With PET-MAD-S 1.6 (machine-learned potential), we obtain for a two-dimensional (2D) nanosheet of HfSSe a mean in-plane Young's modulus of the sheet of 68.82 N/m.
Calculations on a two-dimensional (2D) nanosheet of Bi₂Te₃ with r2SCAN meta-GGA yield a mean in-plane Young's modulus of the sheet of 55.43 N/m.
Calculations on a two-dimensional (2D) nanosheet of SnSe₂ with DFT (PBE) yield a mean in-plane Young's modulus of the sheet of 56.33 N/m.
Calculations on a two-dimensional (2D) nanosheet of GeBi₂STe₃ with DFT-LDA yield a mean in-plane Young's modulus of the sheet of 81.47 N/m.
With MACE-MPA-0 (machine-learned potential), we obtain for a sheet of MoSe2 a mean in-plane Young's modulus of the sheet of 99.15 N/m.
Calculations on a two-dimensional (2D) nanosheet of Si with DFT (PBEsol) yield a mean in-plane Young's modulus of the sheet of 70.43 N/m.
With PET-MAD-S 1.6 (machine-learned potential), we obtain for a two-dimensional (2D) nanosheet of CdI₂ a mean in-plane Young's modulus of the sheet of 22.83 N/m.
Calculations on a two-dimensional (2D) nanosheet of VSe₂ with PET-OMat-S (machine-learned potential) yield a mean in-plane Young's modulus of the sheet of 57.36 N/m.
Calculations on a sheet of AgGaSSe with CHGNet 0.3.0 (machine-learned potential) yield a mean in-plane Young's modulus of the sheet of 11.47 N/m.
Calculations on a two-dimensional (2D) nanosheet of WTe₂ with DFT (PBE) yield a mean in-plane Young's modulus of the sheet of 86.11 N/m.
Calculations on a two-dimensional (2D) nanosheet of SnSe with DFT (PBEsol) yield a mean in-plane Young's modulus of the sheet of 51.43 N/m.
With MACE-MPA-0 (machine-learned potential), we obtain for a sheet of TaSe2 a mean in-plane Young's modulus of the sheet of 66.36 N/m.
Calculations on a two-dimensional (2D) nanosheet of Sc₂Se₂Te with DFT (PBEsol) yield a mean in-plane Young's modulus of the sheet of 75.73 N/m.
Calculations on a two-dimensional (2D) nanosheet of Ga₂SeS with PET-OMAD-S (machine-learned potential) yield a mean in-plane Young's modulus of the sheet of 70.37 N/m.
With DFT (PBEsol), we obtain for a two-dimensional (2D) nanosheet of GeS a mean in-plane Young's modulus of the sheet of 34.10 N/m.
Calculations on a two-dimensional (2D) nanosheet of WSe₂ with MACE-MPA-0 (machine-learned potential) yield a mean in-plane Young's modulus of the sheet of 112.2 N/m.
Calculations on a two-dimensional (2D) nanosheet of ZrS₂ with PET-MAD-S 1.6 (machine-learned potential) yield a mean in-plane Young's modulus of the sheet of 73.63 N/m.
Calculations on a two-dimensional (2D) nanosheet of AlBAs₂ with PET-OMat-S (machine-learned potential) yield a mean in-plane Young's modulus of the sheet of 66.03 N/m.
With DFT (PBE), we obtain for a sheet of GeSb2Te4 a mean in-plane Young's modulus of the sheet of 84.70 N/m.
Calculations on a two-dimensional (2D) nanosheet of SnS₂ with DFT-LDA yield a mean in-plane Young's modulus of the sheet of 73.37 N/m.
Calculations on a two-dimensional (2D) nanosheet of BGeTe with DFT (PBE) (remark: doubtful: the k-mesh, or the interpolation on it, may be too coarse) yield a mean in-plane Young's modulus of the sheet of 77.59 N/m.
Calculations on a two-dimensional (2D) nanosheet of Ge₂NBr with r2SCAN meta-GGA yield a mean in-plane Young's modulus of the sheet of 57.32 N/m.
With PET-OMAD-S (machine-learned potential), we obtain for a two-dimensional (2D) nanosheet of Sn₂NBr a mean in-plane Young's modulus of the sheet of 64.57 N/m.
With r2SCAN meta-GGA, we obtain for a two-dimensional (2D) nanosheet of PbTe a mean in-plane Young's modulus of the sheet of 45.43 N/m.